DFT results

* PtPd3Ni2Si3 (Amm2, #38), (010) surface plane, film thickness 5.3 Å: DFT-PBEsol work function Φ 4.75 eV
* NiAg3 (Pm-3m, #221), (111) surface plane, film thickness 9.0 Å: DFT-PBEsol work function Φ 4.74 eV
* TiVO4 (Cmmm, #65), (010) surface plane, film thickness 9.8 Å: RPBE work function Φ 5.09 eV
* MoRu (P-6m2, #187), (11-20) surface plane, film thickness 5.5 Å: optB88-vdW work function Φ 4.43 eV
* L10 IrV (P4/mmm, #123), (110) surface plane, film thickness 5.8 Å: DFT-PBEsol work function Φ 4.92 eV
* HfZrTa2Se8, sheet: DFT-PBEsol work function Φ 4.91 eV
* GaAl3, slab cut parallel to the (100) plane, thickness ≈ 13 Å, indexed as {211} in the underlying cubic cell, In substituted for the outermost Ga: vdW-DF-cx work function Φ 4.06 eV
* TiSiGe (P2/c), (001) surface, 8.4 Å film: DFT-PBEsol work function Φ 4.05 eV
* Li2Sn5 (P4/mbm, #127), (100) surface plane, film thickness 5.1 Å: DFT-PBEsol work function Φ 3.80 eV
* HfWC (P3m1, #156), (11-20) surface plane, film thickness 6.2 Å: DFT-PBE work function Φ 3.39 eV
* TiMoSi4 (P2/c, #13), (001) surface plane, film thickness 5.9 Å: DFT (LDA) work function Φ 4.80 eV
* FeB, slab cut parallel to the (001) plane, approximately 8 Å thick: DFT-r2SCAN (remark: doubtful) work function Φ 4.63 eV
* HfTa2Ge2Si4, slab cut parallel to the (001) plane, thickness: approx. 13 Å, indexing: ordered cell, substitution: Ti for outermost Si: DFT (LDA) work function Φ 4.44 eV
* CoSi2, slab cut parallel to the (111) plane, around 12 angstroms thick, outermost silicon swapped out for titanium: PW91 work function Φ 3.05 eV
* CoNiSi4 (R-3m), (11-20) surface, 9.4 Å film: DFT-PBEsol work function Φ 5.04 eV
* MoN (I4/mmm, #139), (101) surface plane, film thickness 5.5 Å: DFT (LDA) work function Φ 4.76 eV; vs experiment: MoN (phase not stated): work function = 5.33 eV (capacitor top electrode material)